Simulation summary

Boltzmann equation in PET-MAD, on a structure that the potential relaxed and DFT didn't predicts that W₂Zn₂Li₂O₉ (space group P-3c1) (temperature: 300) has a direction-averaged lattice thermal conductivity at 300 K from the phonon BTE with a machine-learning interatomic potential of 1.61 W/m·K, a BTE-calculated κ_latt in the direction of easiest heat flow at 300 K (ML interatomic potential) of 1.64 W/m·K, a lowest principal lattice thermal conductivity (LTC) at 300 K from a phonon BTE calculation with a machine learning potential (MLP) of 1.54 W/m·K, a ratio of maximum to minimum directional lattice thermal conductivity at 300 K from the Boltzmann transport equation with a machine learning interatomic potential of 1.06, a Tr(κ_L)/3 of the isotope-pure crystal at 300 K from the phonon Boltzmann equation with an ML interatomic potential of 1.66 W/m·K and a mean frequency-normalised phonon linewidth at 300 K from MLIP-based Boltzmann transport of 5.91 %.

PBEsol, with HSE06's band energies predicts that ZnCd₂S₃ (space group Imm2) (remark: not converged) has a μ_p along the axis of maximum hole mobility, from full matrix elements of 43 cm²/(V s).

r2SCAN+U predicts that Ti₃Mn₂O₈ (space group C2/m) has a bulk elastic modulus of 155 GPa.

PBEsol+DMFT at 600 K with no U on the anions, paramagnetic, at long wavelengths gives Ta₂Mn₄O₉ (space group P-3c1) a long-wavelength refractive index from DMFT of 2.152.

r2SCAN meta-GGA predicts that the (110) surface of Mg3Nb2O8 (space group C2/m) has a surface energy of 1.07 J/m^2.

vdW-DF-cx predicts that GeSbTe₃ (space group R3m) has a formation enthalpy of -0.08 eV/atom.

AMSET without the carriers' screening of phonons (r2SCAN's bands fitted to HSE06's, with spin-orbit coupling) predicts that Mg3Hg2Se5 (space group I-4m2) has an AMSET hole drift mobility at T = 600 K of 4 cm²/(V s), a p-type PF_max (AMSET, 600 K) of 6.4 μW/(cm K²), a p-type Seebeck coefficient S (10¹⁹ cm⁻³, 600 K, AMSET) of 452 μV/K, a p-type zT_max at 600 K for an assumed κ_lat of 0.29, an AMSET-calculated p-type mobility at 600 K along the axis with the second-highest mobility of 6 cm²/(V s) and a hole POP scattering rate at 600 K (undoped crystal) of 359.1 per ps.

PBE0 gives ZnCN2 (space group I-42d) a net spin moment of 0.00 Bohr magnetons per atom.

r2SCAN meta-GGA gives Ti₅SiSb₂ (space group I4/mcm) a V/N of 17.3 Å³ per atom.

r2SCAN, from the Fermi surface gives RhSc₃C₄ (space group C2/m) an average plasma frequency ω_p of 2.01 eV.

r2SCAN meta-GGA gives VGaO₄ (space group Cmcm) a density of 4.46 g/cc, an energy relative to competing phases of -15 meV/atom and an atomization energy per atom of 5.48 eV/atom.

r2SCAN+U predicts that CuSr₂As₂O₈ (space group C2/m) has a formation enthalpy of -1.95 eV/atom.

strained cells' levels (r2SCAN, without spin-orbit coupling) predicts that SnHgRb₂Te₄ (space group I-42m) (temperature: 600, bands: hse06, carriers: electrons, doping: 19) has a deformation potential Ξ of the conduction band of 1.2 eV.

r2SCAN meta-GGA gives Ru₂Co₅Si (space group Pbam) a shear modulus of elasticity of 85 GPa and a Young's modulus of 225 GPa.

r2SCAN meta-GGA predicts that Ga₂Cu₂Te₃Se (space group C2) has a κ_L along the highest-κ direction at 300 K (r2SCAN, BTE) of 9.35 W/m·K.

Meep, on r2SCAN predicts that RuMnAs (space group P-62m) has an image contrast of the mask's dense lines of 96.7 % and a two-pitch best-focus delta of the mask of 5.7 nm.

r2SCAN meta-GGA gives AlGaMgS₄ (space group Pnma) a shear modulus of elasticity of 39 GPa and a Young's modulus of 98 GPa.

r2SCAN meta-GGA predicts that MnCa₂O₄ (space group I4/mmm) has a V/N of 11.5 Å³ per atom.

r2SCAN+rVV10 predicts that CdHgTeSe (space group I2₁2₁2₁) has a shear modulus of elasticity of 13 GPa and a Young's modulus of 37 GPa.

Boltzmann equation in PET-OMat, on a structure that the potential relaxed and DFT didn't predicts that TiCuO₃ (space group P-1) (temperature: 300) (remark: without scattering by spins) has a direction-averaged lattice thermal conductivity at 300 K from the phonon BTE with a machine-learning interatomic potential of 8.03 W/m·K and a Tr(κ_L)/3 of the isotope-pure crystal at 300 K from the phonon Boltzmann equation with an ML interatomic potential of 8.07 W/m·K.

r2SCAN meta-GGA predicts that a (101)-oriented surface of Nb₄ScC₄ (space group C2/m) has a work function Φ of 3.96 eV.

r2SCAN+rVV10 predicts that Sc₄SiTe₃ (space group Pm-3m) has a net spin moment of 0.00 Bohr magnetons per atom.

Boltzmann equation in PET-OMat, on a structure that the potential relaxed and DFT didn't, with Ag's mass set to 197 gives GdAgTe₂ (space group P-42₁m) (temperature: 300, mass of: Ag, mass: 197.0) a proportion of lattice thermal conductivity due to intermode tunnelling at 300 K (Boltzmann transport, ML interatomic potential, modified mass for one element) of 19.29 %, a four-phonon scattering fraction for heat-carrying phonons at 300 K (BTE, MLIP, one element's mass changed) of 12.0 %, a Λ_50 at 300 K (phonon BTE, MLIP, mass of one element changed) of 15.6 nm, an a-axis phonon thermal conductivity κ_ph at T = 300 K (Boltzmann transport, machine-learned force field, one element's mass artificially changed) of 0.68 W/m·K, a κ_L along b at 300 K (BTE, MLIP, one element's mass modified) of 0.68 W/m·K and a c-axis κ_L at 300 K (MLIP, phonon BTE, one element's mass modified) of 0.65 W/m·K.

r2SCANh predicts that Nb₂Sr₄O₉ (space group P6₃/m) has an optical permittivity ε_opt of 3.42, a frequency of the softest optical mode at the Brillouin-zone center of 50 cm⁻¹ and a highest zone-centre vibrational frequency including the LO shift of 819 cm⁻¹.